Computed values

r2SCAN meta-GGA predicts that CuGa5Te8 (space group #111) has an a-axis length of 5.943 Å and a c-axis length of 12.05 Å.
r2SCAN meta-GGA predicts that the (110) surface of Ca5RhPd4 (space group P4/mmm) (9.9 Å film) has a vacuum work function of 3.06 eV.
r2SCAN meta-GGA predicts that neutral strontium on the hafnium site (SrHf) in Ba2SrHf2O7 (space group #139) (24-atom supercell, elemental reference states) (remark: doubtful) has an energy of formation of 10.08 eV.
DFT (PBEsol) predicts that a (10-10)-oriented MgZn2-type Mg2Eu surface (5.4 Å thick) has an average nearest-neighbor distance of 3.187 Å, a slab thickness d between the centres of the outermost atoms of 3.777 Å and a shortest nearest-neighbor distance of 3.005 Å.
r2SCAN+D3(BJ) gives a sheet of 1T-tantalum disulfide (3-layer slab) a theoretical VBM–CBM gap of 0.00 eV.
DFT (PBEsol) gives Ag2CdGeS4 (space group #33) an enthalpy of formation of -0.36 eV per atom.
BEEF-vdW gives silver substituting for iridium (AgIr) (4-fold site) in La2Ir3CuP4 (space group #21) (1 out of 9) an average DOS within approximately ±0.4 eV of the Fermi level of 0.366 states/eV per atom.
DFT (PBEsol) predicts that a (10-10)-oriented Pt3GeBi5 surface (space group #157) (5.7 Å thick) (remark: doubtful) has an average DOS within approximately ±0.2 eV of the Fermi level of 0.646 states/eV per atom.
DFT (PBEsol) predicts that a (0 1 0)-oriented TaAu5 surface (space group #38) (7.0 Å thick) has an average nearest-neighbor distance of 2.708 Å, a slab thickness d between the centres of the outermost atoms of 5.682 Å and a shortest nearest-neighbor distance of 2.499 Å.
HSE06 hybrid DFT predicts that the (110) surface of HfTiCu (space group I4mm) (4.3 Å film) has a theoretical VBM–CBM gap of 0.00 eV.
HSE06 hybrid DFT predicts that carbon substituting for boron (CB) in Ca3IrNi6B2 (space group #12) (1 out of 6) has an average DOS within approximately ±0.4 eV of the Fermi level of 0.316 states/eV per atom.
PBEsol+DMFT predicts that the (10-10) surface of Mg2NiSi (space group P63/mmc) (3.5 Å film) has a largest long-lived d-shell local moment in the paramagnetic state of 0.039 Bohr magnetons, a max. d-shell μ_inst of 0.860 Bohr magnetons and a quasiparticle mass enhancement of 1.032.
vdW-DF-cx gives Ge2BiGaTe5 (space group #160) an average DOS within approximately ±0.4 eV of the Fermi level of 0.341 states/eV per atom.
HSE06 hybrid DFT gives Ag4Al3GaSe8 (space group #1) a theoretical VBM–CBM gap of 2.17 eV.
DFT (PBEsol) gives cobalt substituting for manganese (CoMn) in MnAu5Al (space group #123) (1 out of 4) a substitution energy of 1.01 eV.
HSE06 hybrid DFT gives silicon substituting for indium (SiIn) in RbInAs (space group #12) (1 out of 12) a theoretical maximum gap around the Fermi energy of 0.539 eV and a theoretical energy separation between the highest filled and lowest empty states of 0.000 eV.